Computed values

[r2SCAN+U] Fe3OsO8 (Cmmm): magnetic moment per atom = 0.0 μB/atom
[DFT-PBEsol] Na5Mg3Mn2Se10 (C2/m) (remark: the magnetic order is undecided): magnetic moment per atom = 0.3 μB/atom
[DFT (r2SCAN)] GdRh6SnB2 (P4/mmm): magnetic moment per atom = 0.6 μB/atom
[r2SCAN+U] BaSrVO4 (Cc) (remark: the magnetic order is undecided): magnetic moment per atom = 0.0 μB/atom
[DFT (r2SCAN)] Cs2NaLiSe4 (I-42m): magnetic moment per atom = 0.0 μB/atom
[DFT-PBE] La4SbSe3 (Pm-3m): magnetic moment per atom = 0.0 μB/atom
[DFT (r2SCAN)] Li2AgPS4 (I-42m): magnetic moment per atom = 0.0 μB/atom
[DFT (r2SCAN)] SiO2 (R-3): magnetic moment per atom = 0.0 μB/atom